{"compound": "clean m-HfO₂(1̄11)", "system": "O atom (in ClMoO2; bonded to Mo, and to Hf of the surface; O-Mo 1.76 Å, O-surface Hf 2.29 Å) of the adsorbed product of the step MoO2Cl2 → MoO2Cl* + Cl*, coverage 0.76 per nm²", "method": "PBEsol ΔSCF on r2SCAN+rVV10 geometries", "remark": "its lab check passed, but had no case like this; the product may have lower forms", "O 1s core ionization energy (relative to the vacuum level of the surface with no adsorbate, calibrated using one experimental peak) [eV]": 536.59, "O 1s relative binding energy (substrate line set to zero) [eV]": 0.94}
{"compound": "Al₃Li", "space_group": "#221", "system": "antisite mixing between the sublattices, long-range order parameter 0.74, where 1 is ordered and 0 random, atoms at rest, averaged over directions", "method": "PBEsol + Kubo-Greenwood", "remark": "not checked against measurements", "electrical resistivity in the T → 0 limit [μΩ cm]": 18.2}
{"compound": "gas-phase dissociative ionization e⁻ + Cu(acac)(NCMe) → Cu(acac) + MeCN⁺ + 2 e⁻", "system": "NCMe: acetonitrile, acac: acetylacetonato", "method": "ωB97M-V//ωB97X-D3(BJ)", "remark": "not checked against measurements", "E_th (thermochemical, 0 K) [eV]": 12.96}
{"compound": "the aqueous oxidation of the Si-Si bond of Si(OH)3-SiH3 (a cluster model of silicon) by H2O2 with HCl", "system": "3 further explicit waters, etchant at 1 mol/L, its parts already together, multistep oxidation", "method": "ωB97M-V/SMD//B3LYP-D4", "remark": "this method missed its lab check; the change with temperature is unreliable", "largest free energy barrier at 80 °C measured from the reactants or any preceding minimum [kJ mol⁻¹]": 101.3, "log10 of the reaction rate per bond in 1/s from the Eyring equation at 80 °C with the preassociated etchant complex at 1 M": -2.1}
{"compound": "Ir", "space_group": "Fm-3m", "system": "Ir vacancy at the coherent twin boundary on (111)", "method": "DFT (r2SCAN)", "remark": "not checked against measurements", "ΔE_seg (site adjacent to the fault plane, nearest position, negative = segregation favored) [eV]": -0.242}
{"compound": "the reaction SiFI3* → SiI3* + F* on Si-terminated NiSi2(111)", "method": "rev-vdW-DF2", "remark": "not checked against measurements", "ΔE of reaction with adsorbates at infinite separation [eV]": -1.08}
{"compound": "trimethyl(pyrrolidino)silane adsorbed on hydroxylated anatase TiO2(001), with 4.7 terminal OH per nm²", "system": "coverage 0.78 per nm², intact", "method": "RPBE-D3//r2SCAN+rVV10", "remark": "not checked against measurements; the real surface's reconstruction is left out; at best metastable, as a reacted form is lower in r2SCAN+rVV10", "adsorption energy E_ads (negative = exothermic) [eV]": -1.03}
{"compound": "amorphous mixed oxide of indium, gallium and zinc in the atomic proportions 1:2:1", "system": "Zn atom (bonded to 4 O and 1 H; to 4 O without the defect; 1.74 Å from the defect) at interstitial H (charge -1; as H on metal; nearest metals Ga at 1.7 Å, Zn at 1.7 Å, Ga at 2.5 Å, Zn at 2.7 Å and Ga at 3.0 Å)", "method": "LAK on r2SCAN geometries", "remark": "such values missed their lab check; a learned potential made the glass; usually not the lowest form at this charge; includes a lasting rearrangement of the glass; the sign means little, as η is near 1", "⁶⁷Zn quadrupolar coupling constant C_Q [MHz]": 11.4}
{"compound": "an isolated pair of neutral Y and I atoms", "system": "lowest electronic state found, head-on collision, by centre-of-mass energy", "method": "scalar-relativistic PBE0", "remark": "not checked against measurements", "classical turning point at 1000 eV [Å]": 0.704, "classical turning point at 3000 eV [Å]": 0.498}
{"compound": "an isolated pair of neutral P and Y atoms", "system": "lowest electronic state found, relative to the separate atoms", "method": "scalar-relativistic LDA", "remark": "not checked against measurements", "pair interaction energy at an interatomic distance of 0.2 Å [eV]": 10767.7, "pair interaction energy at an interatomic distance of 0.25 Å [eV]": 6601.6, "pair interaction energy at an interatomic distance of 0.3 Å [eV]": 4299.4, "pair interaction energy at an interatomic distance of 0.35 Å [eV]": 2960.9, "pair interaction energy at an interatomic distance of 0.4 Å [eV]": 2134.2, "pair interaction energy at an interatomic distance of 0.45 Å [eV]": 1567.7}
{"compound": "α-quartz silica", "system": "(Ge_Si–N_O) defect complex, charge 0, spin 1/2, about C1 symmetry, nucleus: O with 1 Si at 1.62 Å and 1 Ge at 1.73 Å, 2.85 Å from the atom with the most spin", "method": "hybrid DFT (HSE06)", "smallest-magnitude principal value of the ¹⁷O hyperfine tensor [MHz]": 1.06, "oxygen-17 hyperfine interaction tensor eigenvalue with the middle absolute value [MHz]": 1.34, "largest-magnitude principal value of the ¹⁷O hyperfine tensor [MHz]": -5.84, "core contribution to the ¹⁷O Fermi contact term [MHz]": 1.53}
{"compound": "am-In₂O₃", "system": "O atom (bonded to 4 In; 3.92 Å from the defect) at interstitial H (charge -1; as a hydroxyl; nearest metals In at 2.7 Å, In at 2.7 Å, In at 2.8 Å, In at 3.0 Å and In at 3.1 Å)", "method": "HSE06 on r2SCAN geometries", "remark": "such values missed their lab check; a learned potential made the glass; it may ionize in a larger cell; metals trap two of the electrons, and in HSE06 such forms are almost never as stable as charge +1", "¹⁷O C_Q [MHz]": 2.67}
{"compound": "Cl⁺ fragment ion production via e⁻ + IrClBr₃ → IrBr₃ + Cl⁺ + 2e⁻ in the gas phase", "method": "r2SCAN-D4//ωB97X-D3(BJ)", "remark": "not checked against measurements; a ground state's spin is unsure", "E_th (thermochemical, 0 K) [eV]": 15.49}
{"compound": "Pt vacancy on Si-terminated I4/mmm Pt2Si(001)", "system": "ideal cut, lowest-energy termination", "method": "RPBE", "remark": "not checked against measurements; this ideal face wouldn't be stable in equilibrium", "E_f^eff at 300 °C (relative to stoichiometric bulk) [eV]": 0.95}
{"compound": "Mo (110), bare", "system": "reaction [C4H9S]* + GaMe3 → Me* + [C4H9S]GaMe2 (GaMe3 = trimethylgallium) at a full inhibitor layer of butanethiol (bound by BuSH → C4H9S* + ½ H2; 5.9 per nm²), less one molecule per cell,, 1.54 nm² cell", "method": "rev-vdW-DF2//r2SCAN+rVV10", "remark": "not checked against measurements", "energy of the separated products relative to the separated reactants [eV]": 1.12}
{"compound": "ruthenium (Ru)", "space_group": "#225", "system": "Ru vacancy at an intrinsic stacking fault on the (111) plane, relative to its site in the bulk", "method": "RPBE on rescaled r2SCAN geometries (VASP)", "remark": "not checked against measurements", "relative energy of the site with local hexagonal stacking at a distance of 1.1 Å from the middle of the fault [eV]": 0.046, "E_seg (cubic stacking, 3.2 Å from the fault midplane) [eV]": -0.043, "E_seg (cubic stacking, 5.4 Å from the fault midplane) [eV]": -0.082}
{"compound": "Al₂O₃ in non-crystalline form", "system": "reaction Al-O + HF → Al-F + H-O of one molecule with one Al-O bond, at one 1.85 Å bond picked for a low transition state, with the attacked Al bonded to 5 O, and the leaving O to 3 Al at angles of 92° and 145° to the bond", "method": "r2SCAN+rVV10", "remark": "a learned potential made the glass", "ZPVE contribution to the reactant-complex energy (w.r.t. the infinitely separated molecule and glass) [eV]": 0.04}
{"compound": "AlAuLu", "space_group": "#189", "system": "r2SCAN structure", "method": "r2SCAN+SOC", "ballistic conductance per unit area across the (0001) plane [×10¹⁵ S/m²]": 0.525, "ballistic conductance per unit area across the (101̄0) plane [×10¹⁵ S/m²]": 0.310, "ballistic conductance per unit area across the (112̄0) plane [×10¹⁵ S/m²]": 0.312, "ballistic conductance per unit area across the (101̄1) plane [×10¹⁵ S/m²]": 0.499}
{"compound": "diffusion of the Sc self-interstitial along the Σ11 (113)[1-10] symmetric tilt grain boundary in L12 Al3Sc", "method": "DFT-PBEsol", "remark": "not checked against measurements; a path might leave an antisite behind; may depend on the cell's width", "diffusion barrier along [332̄] [eV]": 2.72}
{"compound": "organosilicate glass (SiCOH) with two methyl groups to three Si (modelled as Si27C18O45H54)", "system": "one Xe atom, at one cell's bottleneck, centred 1.54 Å from the nearest atom of the undisturbed glass, closest contact Xe to H 2.90 Å", "method": "rev-vdW-DF2 on r2SCAN+rVV10 geometries", "remark": "not checked against measurements; the glass is a bond-switching model", "energy barrier for permeation from the gas phase to the highest saddle point on the most favourable path through the glass [eV]": 0.92, "percolation barrier for diffusion through the glass, measured from the deepest site [eV]": 0.91}
{"compound": "am-InGaZnO₄", "system": "O atom (of a hydroxyl; neighbours Ga at 1.92 Å (which has 5 O), Ga at 2.06 Å (5 O); H at 0.979 Å; 0.98 Å from the defect) at interstitial H (charge -1; as a hydroxyl; nearest metals Ga at 2.4 Å, Ga at 2.6 Å, Zn at 2.9 Å, In at 2.9 Å and Zn at 3.0 Å)", "method": "r2SCAN ΔSCF", "remark": "a learned potential made the glass; it may ionize in a larger cell; metals trap two of the electrons, and in HSE06 such forms are almost never as stable as charge +1; includes a lasting rearrangement of the glass; without the cell's charged background, about 0.2 eV higher per unit of positive charge", "ΔBE(O 1s) relative to the O mean in the defect-free film [eV]": 1.82}
{"compound": "MgO", "space_group": "Fm-3m", "system": "Ga on Mg's site, charge +1, no free-carrier scattering, 1e20 defects/cm³", "method": "PBEsol (partly with r2SCAN force constants) + T-matrix and Boltzmann transport", "remark": "the same calculation in r2SCAN missed its lab check on dopants that give free carriers; the defect's scattering is probably a little low", "κ_lat at room temperature with boundary scattering (L = 20 nm) [W/(m·K)]": 17.7, "κ_lat at room temperature with boundary scattering (L = 100 nm) [W/(m·K)]": 27.5, "κ_lat at room temperature with boundary scattering (L = 1000 nm) [W/(m·K)]": 36.2}
{"compound": "the reaction cyclo[C(C)CCHCHCH]* → cyclo[CCCHCHCH]* + C* on NiAl(110)", "method": "non-spin-polarized r2SCAN+rVV10//rev-vdW-DF2", "remark": "the same calculation in rev-vdW-DF2 missed its lab check; these minima needn't be the lowest", "E_a (forward, from the last local minimum before the TS) [eV]": 0.882, "reverse barrier height measured from the first local minimum past the saddle point [eV]": 0.315}
{"compound": "adsorbed Rh(C₂H₅) on Al/Rh-terminated RhAl(110)", "method": "rev-vdW-DF2", "net charge of the adsorbed species by Bader analysis [e]": -0.79, "change in work function due to adsorption of one adsorbate per 1.01 nm² [eV]": -0.67, "harmonic ν_max of the adsorbate [cm⁻¹]": 3083}